HgTeCl (No. 2), 2D sheet, 2 layers by r2SCAN+D3(BJ) → ⟨dNN⟩ 2.626 angstrom, height difference Δz between the highest and lowest atoms 8.984 angstrom, mean interlayer distance 5.739 angstrom
NiCu3Al2 (No. 156) by PBEsol → bulk modulus B 139 GPa
AgGaO2 (Pna21), Zn substituting for Ga, 1 in 8 by PBEsol → calculated energy of the lowest unoccupied state relative to the highest occupied state 0.000 eV
Ta2Co3Sn, (10-10)-cut slab, about 13 Å thick (on the ordered crystal's own axes) by PBEsol → electronic density of states near the Fermi level (within about 0.2 eV) 1.287 states/eV per atom
IrCoZn6 (Pmm2), Mg substituting for Zn (site 1 of 4), 1 in 24 by HSE06 → electronic density of states near the Fermi level (within about 0.4 eV) 0.324 states/eV per atom
RuIrCu2Al8 (C222), neutral Cu-on-Al antisite (next to 11 Al, 2 Cu and 2 Ru), 36-atom cell, from the pure elements by rev-vdW-DF2 (remark: doubtful: it includes the strain energy of another functional's geometry) → E_f 0.9 eV
Nb2Mo3S7Se3 (No. 8) by PET-MAD-S 1.6 (machine-learned potential) (remark: doubtful: it includes the strain energy of another functional's geometry) → enthalpy of formation -1.0 eV atom⁻¹
Ta7Mo (No. 139), (1 0 0) face, 4.6 Å film by r2SCAN → work function 4.6 eV